Calculated properties

We ran DFT (r2SCAN) on CsBiN (#12) and found that its atomic volume is 38 Å3/atom.
We ran DFT-PBEsol on In2Ga2P3Bi (R3m) (remark: metallic, and in good metals electrons carry most of the heat; the lattice part leaves out scattering by electrons, so may be too high) and found that its frequency of the lowest Γ-point optical mode (negative values denote imaginary frequencies) is 31.17 1/cm, its average lattice thermal conductivity at 300 K is 8.515 W/m·K, its phonon thermal conductivity perpendicular to the c-axis at 300 K is 10.82 W/m·K and its mean κ<sub>lat</sub> of the monoisotopic crystal at T = 300 K is 8.574 W/m·K.
We ran hybrid DFT (HSE06) on ZrTiSi (#129) (remark: doubtful: it includes the strain energy of another functional's geometry) and found that its heat of formation is -0.8 eV per atom.
We ran DD-RSH-CAM on CdZnGeS<sub>4</sub> (#82) and found that its calculated lowest direct bandgap is 3.546 eV.
When PdNiGeSi (#26) is calculated with DFT-PBEsol, the electrical resistivity at 300 K is 15 micro-ohm cm.
When SrZn<sub>2</sub>Bi<sub>2</sub> (#164) is calculated with DFT (LDA) (remark: without LO-TO splitting), the highest-frequency Γ mode without LO–TO splitting is 153 1/cm.
We ran hybrid DFT (HSE06) on BaIn<sub>2</sub>PbCl<sub>6</sub> (#146) and found that its calculated lowest direct bandgap is 4.285 eV, its reciprocal of the direction-averaged inverse hole effective mass is 3.711 m_e, its Voigt–Reuss–Hill shear modulus is 4.21 GPa, its E<sub>Hill</sub> is 11.38 GPa, its c<sub>11</sub> is 21.30 GPa and its c<sub>12</sub> is 13.83 GPa.
When HZO (HfZrO<sub>4</sub>) (#88) is calculated with HSE06+BSE, the lowest direct exciton binding energy is 0.369 eV, the lowest dipole-allowed exciton energy is 5.689 eV and the n(589 nm) with excitonic effects is 2.245.
We ran PET-OMAD-S+D3(BJ) (machine-learned potential) on Hf<sub>3</sub>SSe<sub>5</sub> (#157) and found that its B<sub>0</sub> is 43 GPa.
We ran DFT-PBEsol on CaLaPdCu (#38) and found that its atomic volume is 24 Å3/atom.
When In<sub>5</sub>GaAs<sub>3</sub>PSb<sub>2</sub> (#1) is calculated with hybrid DFT (HSE06), the electron effective mass is 0.03 m_e.
When Pd<sub>2</sub>PtSe<sub>6</sub> (#148) is calculated with DFT (LDA), the calculated energy gap is 0.0 eV.